First-principles data

tetragonal Au₃Ag in I4/mmm was studied in mBEEF (remark: doubtful: it includes the strain energy of another functional's geometry), where its E_form equals -0.05 eV per atom.

Within r²SCAN+D3(BJ), a nanosheet of orthorhombic diphosphorus trisulfide (P₂S₃) in Pmn2₁ (1 layer) is found to have an EA of 3.56 eV.

Within r2SCAN meta-GGA, a neutral Be interstitial in BeV2O6 in C2 (36-atom cell, from the pure elements) is found to have a formation energy E_f of -3.30 eV.

Within PET-OMAD-S (machine-learned potential), tetragonal SrMg₂PtIn in I4mm is found to have an elastic constant C44 of 24.46 GPa, a Hill-averaged Poisson ratio of 0.336, an aggregate compressional wave velocity VP of 3.404 km/s, a S-wave velocity of the polycrystalline material of 1.692 km/s and an elastic-constant Debye temperature TD of 195.4 K.

Within PET-MAD-S 1.6 (machine-learned potential), a neutral tin-on-germanium antisite (site 2 of 3) in monoclinic SnGe₃Si₁₀ in Cm (28-atom cell, from the pure elements) is found to have a formation energy E_f of 0.44 eV.

Within r²SCAN+rVV10, zinc-site cadmium (site 3 of 4) in orthorhombic Zn₆SSe₅ in Pmm2 (1 in 24) (remark: doubtful: it includes the strain energy of another functional's geometry) is found to have an energy of substitution of 0.37 eV.

Within HISS+SOC, the (100) facet of orthorhombic Nb₃N in Pnma (8.2 Å film) is found to have a theoretical band-gap energy of 0.00 eV.

Within DFT (PBEsol), orthorhombic Cd₆S₅Se in C222 is found to have an E_form of -0.63 eV per atom.

Within HSE06 hybrid DFT, monoclinic potassium tetrafluoropalladate(II) (K₂PdF₄) in C2/m is found to have a shortest interatomic distance d_min of 1.972 Å.

Indium-site aluminum (site 2 of 2) in tetragonal Ti₄AuIn₃ in P4/mmm (1 in 12) was studied in r2SCAN meta-GGA, where its DOS near EF (about ±0.4 eV) equals 0.856 states/eV per atom.

The (010) facet of orthorhombic MnCoB₂ in Pmc2₁ (4.0 Å film) was studied in DFT (PBEsol), where its DOS near EF (about ±0.2 eV) equals 0.313 states/eV per atom and its largest local magnetic moment (spin contribution) equals 3.017 Bohr magnetons.

Within DFT (PBEsol), substitutional antimony in bcc iron in Im3̄m (1 in 32) is found to have an a-axis length of 2.812 Å, a mean dopant-site bond length (CN = 8) of 2.525 Å and a relative change in mean atomic volume of 2.740 %.

rhombohedral Cs₄HgP₂ in R3̄m was studied in DFT-LDA (remark: doubtful: it includes the strain energy of another functional's geometry), where its E_form equals -0.47 eV per atom.

A neutral Ti vacancy in TiV5Sn2 in P-4m2 (32-atom cell) was studied in r2SCAN meta-GGA, where its maximum host-atom displacement equals 0.137 Å.

Within DFT (PBEsol), Sr2LaLuF10 in C2 is found to have a theoretical band-gap energy of 6.60 eV.

Within DFT (PBEsol), the (100) facet of tetragonal V₇Ge in I4/mmm (10.5 Å film) is found to have an E_surf of 2.56 J/m^2.